Computed values

1. V<sub>2</sub>Ru<sub>3</sub>Ga (space group P4/mmm): r²SCAN computed bandgap energy 0.00 eV
2. Sc<sub>2</sub>AlF<sub>9</sub> (space group P-3m1): r²SCAN m<sub>h</sub> (∥ ab) 3.8 m_e, hole mass parallel to the c-axis 4.0 m_e